Calculated properties

According to r²SCAN, Nb$_2$ReIr (Fm-3m) has an incompressibility of 269 GPa. At the r²SCAN level, MgBeF4 (Cmcm) shows a calculated density of 2.87 g/cm³, a decomposition energy ΔE$_d$ (compound minus competing phases) of 35 meV/atom and a cohesion energy of 5.14 eV per atom. At the r2SCAN+U+rVV10 level, MnMoO$_4$ (I-4) shows a largest site-resolved magnetic moment of 4.00 μ_B, a magnetic polarization J of 0.00 T and an energy by which FM order is favored over the best competing order of -9.6 meV per magnetic atom. At the r²SCAN level, MnVF$_5$ (C2/c) shows a formation enthalpy of -3.1 eV per atom. According to r²SCAN, Fe3PdB2 (Fmm2) has a calculated density of 8.26 g/cm³, a decomposition energy ΔE$_d$ (compound minus competing phases) of 141 meV/atom, a cohesion energy of 5.19 eV per atom and a density of states at the Fermi energy of 0.38 per eV per atom. According to r²SCAN, KAuSb (Cmcm) has a calculated E$_g$^dir of 1.27 eV. According to r2SCAN+rVV10, TlYbF$_3$ (Pm-3m) has a formation enthalpy of -3.2 eV per atom. According to HSEsol, WC-type ZrS has a calculated density of 5.95 g/cm³. According to GGA-PBE, Cs$_2$BaEuI$_6$ (R3) has a largest site-resolved magnetic moment of 6.92 μ_B, a magnetic polarization J of 0.13 T and an energy by which FM order is favored over the best competing order of 0.0 meV per magnetic atom. According to GGA-PBE, Fe3CoP2 (Pmc21) has a formation enthalpy of -0.5 eV per atom. At the r2SCAN+rVV10 level, CuFeSe$_2$ (R3m) shows a formation enthalpy of -0.3 eV per atom. According to GGA-PBE, CeCo2Be2 (I4/mmm) has an atomic volume of 13 A^3/atom.